First-principles data

DFT (r2SCAN) run on Ti4C3N (Pm-3m) finished: bulk elastic modulus = 274 GPa
DFT (LDA) run on GaZr3Hf2 (P-6m2) (remark: doubtful: it includes the strain energy of another functional's geometry) finished: E_form = -0.11 eV atom⁻¹
SevenNet-l3i5 (machine-learned potential) run on CuMgP (Pnma), +2% biaxial strain in the (100) plane finished: lowest zone-center optical phonon frequency (negative if imaginary) = 62.11 1/cm
SevenNet-0+D3(BJ) (machine-learned potential) run on GaAlN2 (Pm) finished: average volume per atom = 11.0 Å3/atom
DFT-PBEsol run on CdPbTe2 (R-3m), +1.5% biaxial strain in the (0001) plane finished: strain energy = 2.456 meV/atom, mean in-plane stress (negative in compression) = 0.930 GPa
PET-OMat-S (machine-learned potential) run on hcp Co (P63/mmc), +1.6% biaxial strain in the (0001) plane finished: lowest zone-center optical phonon frequency (negative if imaginary) = 150.8 1/cm
DFT-PBEsol run on V2O5 (I4/mmm) finished: crystallographic density D_x = 2.820 g/cm3, mean nearest-neighbor separation = 1.779 Å, length of lattice vector a = 4.944 Å, c-axis lattice parameter = 8.764 Å, ⟨d⟩ from the V site to its 5 NNs = 1.792 Å [expt.: V2O5 (Pmmn): density 3.36 g/cm³ (293 K)]
hybrid DFT (HSE06) run on MnPTe3, isolated sheet, +3% biaxial strain in its plane finished: largest atomic spin magnetic moment = 1.327 μ_B
rev-vdW-DF2 run on PbGe5C2 (P3m1), at 0.5 GPa finished: DOS within ~0.4 eV of E_F = 0.200 states/eV per atom
DFT-PBE run on ZnMg7O8 (P2/m), +1.5% biaxial strain in the (010) plane finished: longest O–neighbour distance in the first coordination sphere = 2.191 Å, strain along the (010) plane normal = -0.644 %
DFT-PBEsol run on FeGe2Te2Se (P1) (remark: not the ground state) finished: crystallographic density D_x = 6.611 g/cm3, mean nearest-neighbor separation = 2.617 Å, length of lattice vector a = 6.869 Å, cell length b = 6.895 Å, c-axis lattice parameter = 7.017 Å, ⟨d⟩ from the Fe site to its 6 NNs = 2.744 Å
DFT (r2SCAN) run on HgMgSeTe (R3m), -3% uniaxial strain along [1-100] finished: calculated energy band gap = 0.53 eV